Computed values

When CH3NCH adsorbed on Mo(321) is calculated with r2SCAN+rVV10//rev-vdW-DF2 (remark: the same calculation in rev-vdW-DF2 missed its lab check), the formation energy (against CH4(g), NH3(g) and H2(g)) is 0.87 eV.

When dmpd adsorbed on Ru(10-15) (dmpd: 2,4-dimethylpentadienyl) is calculated with RPBE//rev-vdW-DF2 (remark: the same calculation in rev-vdW-DF2 missed its lab check), the formation energy (against CH4(g) and H2(g)) is 5.78 eV.